DFT results

1. O interstitial near the SiO2/4H-SiC(11-20) interface, 0.6 Å from interface 1 in a-SiO2, bonded to 2 Si for q = +2 and to 2 Si for q = -2: hybrid DFT (HSE06) (remark: one site in one model; the defect moves or rebonds away from this site; this method missed its lab check) transition level above valence band of 4H-SiC (+2/0) 1.02 eV, transition level below conduction band of 4H-SiC (+2/0) 2.11 eV, transition level above valence band of amorphous SiO2 (+2/0) 3.42 eV, transition level below conduction band of amorphous SiO2 (+2/0) 4.05 eV